DFT results

- single oxygen vacancy flanked by 2 N that substitute for 2 O, near the interface of amorphous Al2O3 on amorphous InGaZnO4, 5.1 Å into the amorphous Al2O3 from interface 1: r2SCAN (remark: one site in one model; a nearby site is lower; a lower state of another sort isn't counted; a lower structure may be missing; includes a wider rearrangement of the stack; not checked against measurements) passivation reaction energy (negative if exothermic) exchanging atoms with N2 molecules and O2 molecules (Fermi level at mid-gap of amorphous InGaZnO4) 8.32 eV